formula	space group	theory	result
ThPdAl	P-62m	r²SCAN	density 9.46 g/cm³; energy above competing phases -60 meV/atom; cohesive energy 5.37 eV/atom; states at Fermi level 0.45 per eV per atom
AgRhF4	P2/m	r²SCAN	density 5.59 g/cm³; energy above competing phases 52 meV/atom; cohesive energy 3.54 eV/atom
Ta2O3(C2O4)2	Cmmm	r2SCAN+rVV10	density 3.99 g/cm³; cohesive energy 6.52 eV/atom
Li5B4C6	C2/m	r2SCAN+rVV10	density 2.26 g/cm³; energy above competing phases 19 meV/atom; cohesive energy 5.66 eV/atom; states at Fermi level 0.11 per eV per atom
BaAuTeCl	P4/nmm	r2SCAN+rVV10	density 7.41 g/cm³; energy above competing phases 87 meV/atom; cohesive energy 4.06 eV/atom
orthorhombic V₂Pt₃Se₈	Pbam, no. 55	r²SCAN	density 7.66 g/cm³; energy above competing phases 56 meV/atom; cohesive energy 4.19 eV/atom
LiPdBe2	F-43m	r²SCAN	density 5.17 g/cm³; cohesive energy 3.49 eV/atom; states at Fermi level 0.287 per eV per atom
tetragonal PdRbPS₄	I4/mcm, no. 140	r2SCAN+rVV10	density 2.91 g/cm³; energy above competing phases -4 meV/atom; cohesive energy 3.75 eV/atom
cubic IrNaS	P2₁3, no. 198	r²SCAN	density 7.08 g/cm³; cohesive energy 4.15 eV/atom; states at Fermi level 0.218 per eV per atom
monoclinic BaN₂	C2/c, no. 15	r²SCAN	density 4.96 g/cm³; states at Fermi level 0.48 per eV per atom
tetragonal Al₂BePo₄	I4̄, no. 82	r2SCAN+rVV10	density 6.78 g/cm³; energy above competing phases -6 meV/atom; cohesive energy 3.26 eV/atom
monoclinic TiZr₂Ca₃O₉	P2₁/c, no. 14	r²SCAN	density 4.45 g/cm³; energy above competing phases 13 meV/atom; cohesive energy 6.72 eV/atom